Computed values

* BaCaPt(100) (space group #129), d_slab = 4.7 Å: optPBE-vdW vacuum work function 2.55 eV
* Hg2Mg2BeSe3Te2 (space group #8): LDA (remark: doubtful: it includes the strain energy of another functional's geometry) formation energy -0.56 eV/atom